B3LYP-D4/C-PCM gives the first transition state in the aqueous cleavage of the Sn-O bond of Sn(OH)3-OIn(OH)2(H2O) (a cluster model of an oxide of In, Ga, Zn or Sn, such as IGZO or ITO) by H2O2 (keeping its O-O bond) (3 further explicit waters, etchant at 1 mol/L, a path on which the metal first binds the new group; at this point: Sn-O forms and H transfer) a distance between the central Sn and the leaving O of 2.075 Å, a magnitude of the imaginary vibrational frequency of 83 cm^-1, a bond-forming Sn–O distance of 3.163 Å and a bond angle between the attacking and departing groups of 78 deg. rev-vdW-DF2//r²SCAN+rVV10 predicts that the reaction Si* + GeCl4(g) → [1 Ge in Si's place]* + SiCl4(g) at a top Si atom (originally bonded to 4 O) on amorphous SiO₂ with a free OH coverage of 1.4 per nm² (cell area 1.45 nm²) (remark: not checked against measurements; one patch of a glass that a learned potential made; the site is in a strained three-membered ring; the surface is metastable, as it has a lower form) has a reaction energy for the conversion step of 1.69 eV. r²SCAN-D4/SMD//B3LYP-D4 predicts that the cleavage of the Si–Si bond in the Si cluster model Si(SiH₃)(OH)₂-SiH₃ by aqueous OH⁻ (6 additional explicit water molecules, 1 M etchant, associative mechanism) (remark: this method missed its lab check; the change with temperature is unreliable) has a log10 of the reaction rate per bond in 1/s from the Eyring equation at 80 °C with 1 M etchant of 4.4. HSE06 (partly with r²SCAN force constants) + T-matrix and Boltzmann transport gives the carbon interstitial in α-alumina (No. 167) (defects of charge -2 at 1 × 10²⁰ cm⁻³, no scattering by free electrons or holes) (remark: the same calculation in r2SCAN missed its lab check on dopants that give free carriers; the defect's scattering is probably a little low) a mode-averaged phonon-defect scattering rate at 2 THz with only the interatomic force constants (IFCs) perturbed of 2.8 ns⁻¹, a mode-averaged phonon-defect scattering rate at 3 THz with only the interatomic force constants (IFCs) perturbed of 24 ns⁻¹, a mode-averaged phonon-defect scattering rate at 4 THz with only the interatomic force constants (IFCs) perturbed of 190 ns⁻¹, a mode-averaged phonon-defect scattering rate at 6 THz with only the interatomic force constants (IFCs) perturbed of 210 ns⁻¹, a mode-averaged phonon-defect scattering rate at 8 THz with only the interatomic force constants (IFCs) perturbed of 190 ns⁻¹ and a mode-averaged phonon-defect scattering rate at 12 THz with only the interatomic force constants (IFCs) perturbed of 220 ns⁻¹. RPBE on r²SCAN+rVV10 geometries gives single Nb atom on free-standing monolayer 1H-MoSe₂ with a V_MoSe6 vacancy complex (one Mo and its six Se neighbours missing) (remark: not checked against measurements; the empty opening is metastable; leaving the opening costs more) an out-of-plane migration barrier through the layer from the landing site of 0.78 eV. HSE gives platinum incorporated on the magnesium sublattice in ordered Mg₀.₂₅Zn₀.₇₅Se (No. 215) (ordered alloy) (remark: spin-orbit coupling matters here, and is left out; less sure for a partly filled d or f shell; the host's gap may be too narrow) an ε(+1/0) − Ev of 0.81 eV, an Ec − ε(+1/0) of 1.83 eV, an ε(0/-1) − Ev of 1.78 eV and an Ec − ε(0/-1) of 0.86 eV. rev-vdW-DF2 gives an ordered monolayer of the thiol C4H10S (R-SH → RS* + ½ H2, R = butyl) on Cu(110) (clean surface) (4.46 molecules/nm², 2 per cell) (remark: this kind of calculation missed its lab check; without the metal adatoms that real thiolates bind; such tilts were far too large) an average angle between the molecular tails and the surface normal of 44 deg. r²SCAN gives a near-interface Ga dangling bond (three N neighbours) with an extra F, SiO₂ on GaN(11̄00) (0.6 Å deep in GaN, measured from interface 1) (remark: one site in one model; the site was built around H, so may be tight; a lower structure may be missing; not checked against measurements) an energy released on binding a free F atom, with the defect in charge state 0 both before and after of 5.23 eV, a binding energy relative to an isolated F atom (positive if bound) with the Fermi level at the valence band maximum of GaN of 3.06 eV, an Eb vs. free F atom (EF = Ev + Eg/2 in GaN, > 0 if bound) of 4.24 eV and a binding energy relative to an isolated F atom with the Fermi level at the conduction band minimum of GaN (positive = bound) of 5.23 eV.